Calculated properties

PBEsol on HSE06 geometries predicts that the O vacancy paired with a Zr dopant on a Hf site in monoclinic hafnium(IV) oxide (charge +1, spin 1/2, on the O site with 3 Hf at a mean 2.08 Å, about C1 symmetry, nucleus: Hf with 7 O at 2.05 to 2.25 Å, 3.4 Å from the atom with the most spin) (remark: the isotropic part lacks core polarization) has an isotropic hyperfine coupling constant of ¹⁷⁷Hf of 15.3 MHz and a ¹⁷⁷Hf dipolar HFC A_dip (A∥ = A_iso + 2A_dip) of 0.40 MHz.
DFT-r2SCAN predicts that a Ga dangling bond (backed by three N) with Zn in place of the Ga near the interface of Al2O3 on Al0.25Ga0.75N(0001) (0.8 Å from the Al₂O₃/Ga-face Al₀.₂₅Ga₀.₇₅N(0001) interface (interface 1), on the Al₀.₂₅Ga₀.₇₅N side) (remark: one site in one model; not checked against measurements) has a passivation reaction energy (negative if exothermic) exchanging atoms with hcp Zn and α-Ga (Fermi level at mid-gap of Al0.25Ga0.75N) of 0.27 eV.
DFT-r2SCAN gives interstitial Br in copper (Fm3̄m, cubic) (a further low-energy defect structure, 7 Cu adjacent to the Br atom, which lies 1.57 Å from the closest ideal Cu site) (remark: rough, from a coarse k-mesh) a V_rel of 34.5 Å^3.
LAK on r²SCAN geometries gives a Zn atom (bonded to 4 O; 3.54 Å from the defect) at an O vacancy (charge 0; the missing O was bonded to 1 In and 2 Zn; nearest metals Zn at 1.7 Å, In at 1.8 Å, Zn at 2.4 Å, In at 3.5 Å and In at 3.5 Å) in amorphous oxide of In and Zn in the atomic ratio 2:1 (remark: such values missed their lab check; a learned potential made the glass; includes a lasting rearrangement of the glass) a ⁶⁷Zn quadrupole coupling constant (C_Q) of 17.1 MHz.
ωB97M-V/C-PCM//B3LYP-D4 predicts that the cleavage of the Ge–O bond by aqueous OH⁻ in the Ge(OGeH₃)₂(OH)-OGeH₃ cluster model of GeO₂ (3 additional explicit H₂O, etchant at 1 mol L⁻¹, associative reaction path) (remark: this method missed its lab check) has an activation free energy at 25 °C (largest rise from the reactants or any earlier minimum) of 35.4 kJ mol⁻¹ and a log10 of the Eyring rate constant per bond (s⁻¹) at 25 °C and 1 M etchant of 6.6.
r²SCAN on HSE06 geometries predicts that the O vacancy paired with a Mg dopant on an Al site in theta-aluminum(III) oxide (charge 0, spin 1/2, on the O site with 3 Al at a mean 1.83 Å and the Al site with 6 O at a mean 1.93 Å, about C1 symmetry, nucleus: Mg with 5 O at 1.95 to 2.10 Å, part of the defect, 3.33 Å from the atom with the most spin) (remark: this charge is never the stable one; the isotropic part lacks core polarization) has an A_iso(²⁵Mg) of -6.51 MHz and an anisotropic ²⁵Mg hyperfine coupling constant b (A∥ = a + 2b) of -1.13 MHz.
DFT-HSE06 gives O on N's site next to Si on B's site in BN (F-43m) (charge +1, spin 1/2, about Cs symmetry, nucleus: B with 4 N at 1.56 to 1.58 Å, 2.44 Å from the atom with the most spin) (remark: this charge is never the stable one) an e²qQ/h for ¹¹B of 0.23 MHz, an asymmetry parameter η of 0.22, a local spin population from Voronoi analysis of 0.005 electrons, a local s-channel spin population (PAW-sphere projection) of 0.001 electrons and a net p-electron spin within the atom's projector augmented-wave sphere of 0.001 electrons.
DFT-r2SCAN gives a Bi dopant on a Si site in tantalum disilicide (P6₂22, hexagonal) (chemical potentials bounded by the elemental phases or spontaneous vacancy formation, competing compounds not considered) (remark: not checked against measurements) a Bi impurity formation energy in the Ta-rich limit, referenced to bulk Bi of 2.86 eV and a Bi impurity formation energy in the Si-rich limit, referenced to bulk Bi of 3.55 eV.